Formula, Space group, Case, Functional, Result
ZrMgNa2Se4, "P2/m, monoclinic", -, MS0, cell volume per atom 23.1 Å³/atom
ordered Hf0.5Zr1.5Zn, "P4mm, tetragonal", on the lattice of HfZr3Au2, GGA-PBEsol, "density of electronic states g(E) within roughly 0.2 eV on either side of the Fermi level 1.020 states/eV per atom; intraband plasma frequency ωp (isotropic average) 3.866 eV; in-plane Drude plasma frequency 4.224 eV; free-carrier plasma energy in the c direction 3.027 eV; product of resistivity and electron mean free path, averaged over directions 12.00 10⁻¹⁶ Ω m²; product of resistivity and electron mean free path in the ab plane 10.27 10⁻¹⁶ Ω m²"